Simulation summary

r2SCAN meta-GGA predicts that ZnAl₂Se₄ (zinc aluminum selenide) (Fd3̄m) has a static dielectric constant of 12.0.
r2SCAN meta-GGA gives Ba(IO3)2 (R3) a static dielectric constant of 9.2.
r2SCAN meta-GGA predicts that low-temperature monoclinic barium bismuth oxide (P2₁/c) has a static dielectric constant of 34.3. As measured, BaBiO3 (C2/m) has a static permittivity of 30.4.
r2SCAN+rVV10 predicts that KCaBr₃ (potassium calcium bromide) (Cmcm) has a static dielectric constant of 6.2.
r2SCAN+rVV10 predicts that Ba₂HfWO₇ (Ama2) has a static dielectric constant of 26.9.
r2SCAN meta-GGA gives Ca₄Si₉O₁₉F₆ (P2) a static dielectric constant of 6.7.
r2SCAN meta-GGA predicts that CaPbHgO₄ (P2/m) has a static dielectric constant of 18.8.
r2SCAN+rVV10 predicts that Bi(BF4)F2 (P1) has a static dielectric constant of 13.6.
HSE06 hybrid DFT predicts that HgBO₂ (C2) has a static dielectric constant of 7.9.
r2SCAN+rVV10 predicts that TlTaCl6 (C2/c) has a static dielectric constant of 17.2.
r2SCAN+D4 gives TiOCl₂ (titanium dichloride oxide) (Imm2) a static dielectric constant of 13.2.
r2SCAN meta-GGA gives NaAgSc₂S₄ (R3̄m) a static dielectric constant of 21.2.
r2SCAN+rVV10 gives BiBeF₅ (P1) a static dielectric constant of 11.0.
r2SCAN+rVV10 gives CsLuS₂ (P6₃/mmc) a static dielectric constant of 11.1.
r2SCAN+rVV10 gives VO₂F (vanadium dioxide fluoride) (Cc) a static dielectric constant of 36.0.
r2SCAN meta-GGA gives β-mercury diiodate a static dielectric constant of 10.4.